acetylacetone (enol) adsorbed on GaN(0001), with H on three in four of the top Ga atoms, coverage 0.95 per nm², reacted: C5H9O2 (with H from the surface, on Ga) by HSE06-D3//r2SCAN+rVV10 (remark: not checked against measurements; the slab has an unscreened polarization field; other products may be lower) => reactive adsorption energy from the gas (negative if exothermic) -2.17 eV
outward diffusive transport of F at the mixed Si–Ti termination of Ti5Si3(0001), 2.1 F atoms/nm², from its most stable site 2.15 to 4.3 Å deep to that up to 2.15 Å deep by RPBE on rescaled rev-vdW-DF2 geometries (remark: not checked against measurements) => energy barrier for the entire pathway, neglecting zero-point vibrational energy 1.75 eV
reaction 4 Pt(s) + Si2H6(g) → 2 Pt2Si(s) + 3 H2(g) by r2SCAN+rVV10//rev-vdW-DF2 (remark: not checked against measurements) => electronic contribution to the reaction energy -4.98 eV, Gibbs free energy of reaction at 200 °C and 1 bar partial pressure of each gas -5.95 eV, Gibbs free energy of reaction at 300 °C and 1 bar partial pressure of each gas -6.12 eV, Gibbs free energy of reaction at 400 °C and 1 bar partial pressure of each gas -6.30 eV
tetragonal BaTiO3 in P4mm, Pd on Ti's site by r2SCAN (remark: the perfect host is probably unstable at 0 K) => nearest-neighbor Pd-O distance (charge state -3) 2.14 Å, Pd off-site displacement, q = -3 0.07 Å
α-cristobalite SiO2(101) with 4.9 single silanols per nm² after addition of 0.6 HF per nm², recoil ejection of SiF from the surface, kick along the outward normal to the group SiF as a whole, which has 3 Si-O bonds to the surface and whose Si lies 3.13 Å below the highest atom, 1.63 nm² cell at 0 K, one trajectory after a recoil of 27.94 eV by r2SCAN molecular dynamics => mag. moment on the SiF (atomic spheres, 52.11 fs) 0.01 μB, mag. moment on the SiF (atomic spheres, 64.11 fs) 0.04 μB, mag. moment on the SiF (atomic spheres, 79.04 fs) 0.04 μB, mag. moment on the SiF (atomic spheres, 93.93 fs) 0.16 μB, mag. moment on the SiF (atomic spheres, 111.93 fs) 0.21 μB
polar o-Hf0.5Zr0.5O2 with 3.12% of the cations replaced by Sr and 1.56% of the O sites left vacant as compensation, (111) film at -1% biaxial strain, one quasi-random Zr16Hf15SrO63 cell, uniform polarization reversal through the tetragonal structure by r2SCAN+rVV10 => anion switching displacement relative to the cations (mean) 0.546 Å, effective anion charge averaged over the switching path -1.97 e
β-gallia, point defect P_O, on the O site with 3 Ga neighbours at a mean 1.91 Å, net spin 0 μB at charge +1 and 1 μB at charge 0, in a metastable form at charge +1 by r2SCAN (remark: a lower electronic state was found; one charge is never the lowest (negative U); one vibration describes it poorly; the host also self-traps holes; such barriers missed their lab check, and real ones can be far lower) => classical activation energy for hole capture at charge 0, from the CC diagram 0.02 eV
elementary step Zr(CH3C(CH2)CH3)F3* → ZrF3* + CH3C(CH2)CH3* on Al-terminated D0_23 ZrAl3(110) by rev-vdW-DF2 (remark: this method missed its lab check) => transition-state energy relative to the adsorbed reactant 1.29 eV
gallium zinc oxide (amorphous, 2 Ga per 1 Zn), Ga atom (bonded to 4 O; 3.54 Å from the defect) at an O vacancy (charge 0; the missing O was bonded to 3 Ga; nearest metals Ga at 1.6 Å, Ga at 1.7 Å, Zn at 3.4 Å, Zn at 3.4 Å and Ga at 3.5 Å) by r2SCAN (remark: not checked against measurements; a learned potential made the glass; includes a lasting rearrangement of the glass; with the core hole its sign may differ) => Ga 1s binding energy shift in the initial-state approximation, relative to the Ga mean in the pristine film 0.14 eV, initial-state chemical shift of the Ga 1s XPS binding energy from the same atom's defect-free value 0.18 eV
gaseous SOI2, name: diiodooxosulfur by G0W0@ωB97X-D3(BJ)//ωB97X-D3(BJ) (remark: not checked against measurements) => binding energy of occupied level 11, counted from the highest, with levels of like energy grouped 21.8 eV, binding energy of occupied level 12, counted from the highest, with levels of like energy grouped 23.8 eV, binding energy of occupied level 13, counted from the highest, with levels of like energy grouped 32.9 eV
amorphous In-Ga oxide (In:Ga = 2:1), O atom (bonded to 3 In and 1 Ga; 2.87 Å from the defect) at an O vacancy holding one H (charge -1; as H on metal; the missing O was bonded to 3 In and 1 Ga; nearest metals In at 1.9 Å, Ga at 2.1 Å, In at 2.1 Å, In at 2.6 Å and In at 3.3 Å) by r2SCAN (remark: not checked against measurements; a learned potential made the glass; the structure isn't a minimum in HSE06; it may ionize in a larger cell; metals trap two of the electrons, and in HSE06 such forms are almost never as stable as charge +1; without the cell's charged background, about 0.2 eV higher per unit of positive charge; with the core hole its sign may differ) => O 1s binding energy shift in the initial-state approximation, relative to the O mean in the pristine film -0.01 eV, initial-state chemical shift of the O 1s XPS binding energy from the same atom's defect-free value -0.39 eV
bare Ta(110), N atom (bonded to 2 C and Hf, and to Ta of the surface; one of 2 alike) of intact adsorbed HfCp(NMe2)3, coverage 0.81 per nm² by RPBE ΔSCF on r2SCAN+rVV10 geometries (remark: not checked against measurements; partly dissociated, with a bond stretched by over 18%) => core-level N 1s binding-energy shift (relative to N bonded to 2 C and Hf in gaseous HfCp(NMe2)3, a mean over 3 such atoms, after adding the adsorbate-free surface's work function) 0.57 eV
HF-mediated W–O bond scission in the WO3 model cluster WO2(OH)-OWO2OH in water, 2 further explicit waters, etchant at 1 mol/L, an alternative to the lowest path found, a path on which the metal first binds the new group by ωB97M-V/SMD//B3LYP-D4 (remark: this method missed its lab check; the vibrations don't confirm a saddle; the metal has fewer neighbors than in many solids, so may react far more easily than its film; the metal may hold too few waters; ωB97M-V's barriers on metals are below measured ones; forms with a further bridge, which can be much lower, were left out) => Gibbs free energy barrier at 25 °C (largest rise from the reactants or any preceding minimum) 47.6 kJ mol⁻¹
bare Rh(111), band of the in-plane vibration of H bonded to three Rh (the lower in wavenumber of 2 such; one mode per cell) at the reacting site before the step Et* + H* → C2H6 (earlier: C2H6 dissociates at a bond to H), 1.0 nm² cell by r2SCAN+rVV10 (remark: such values missed their lab check in r2SCAN+rVV10) => harmonic wavenumber 742 1/cm, harmonic frequency with H replaced by D 525 1/cm
reaction H2O* + O* → 2 OH* on Si-terminated TaSi2(10-12) precovered with 11.8 O per nm², 1.53 nm² cell by rev-vdW-DF2 (remark: the layer has a lower arrangement that the search missed; the surface itself rearranges; the layer rearranges into a lower form than its reference; the barrier may be too low, as DFT didn't follow the whole path) => TS O···H distance (bond cleavage) 1.25 Å, TS H···O distance (bond formation) 1.19 Å, transition-state imaginary-mode wavenumber with immobile slab atoms, sign dropped 506 1/cm, Bader charge on the adsorbate in the transition state (net) -1.53 e, ZPE(TS) − ZPE(reactant state) -0.10 eV
magnesia (MgO), point defect B_Mg, charge -1, C4v symmetry by PBEsol at r2SCAN's lattice => B-O bond distance at the defect site 1.377 Å